Crystal; Space group; Case; Method; Remark; Isotropic hyperfine parameter a(⁶⁹Ga) [MHz]; ⁶⁹Ga anisotropic hyperfine parameter b (A∥ = a + 2b) [MHz]
wurtzite gallium(III) nitride; P6_3mc; Li–Al complex (Li_{Ga}–Al_{Ga}), charge -1, spin 1/2, about C1 symmetry, nucleus: Ga with 4 N at 1.93 to 1.96 Å, 1.94 Å from the atom with the most spin, the lower in isotropic coupling's size of 2 such; PBEsol on HSE06 geometries; the isotropic part lacks core polarization; -67.9; 1.62
β-Ga2O3; C2/m; Os on Ga's site, charge +1, spin 1, on the Ga site with 6 O at a mean 2.00 Å, about Cs symmetry, nucleus: Ga with 4 O at 1.82 to 1.90 Å, 3.36 Å from the atom with the most spin; PBEsol on HSE06 geometries; the isotropic part lacks core polarization; 31.0; 2.00
zinc-blende gallium(III) arsenide; -; H–B complex (H_{i}–B_{Ga}), charge 0, spin 1/2, about C3v symmetry, nucleus: Ga with 4 As at 2.44 to 2.46 Å, 5.95 Å from the atom with the most spin, mean of 3 alike; PBEsol on HSE06 geometries; the isotropic part lacks core polarization; 53.8; 3.79
zinc-blende GaP; F-43m; Cd on Ga's site next to O on P's site, charge -1, spin 1/2, about C3v symmetry, nucleus: Ga with 4 P at 2.36 to 2.38 Å, 4.0 Å from the atom with the most spin, mean of 6 alike; DD-PBE0 on HSE06 geometries; "this charge is never the stable one; probably depends on the cell's size; the isotropic part lacks core polarization"; 115; 2.77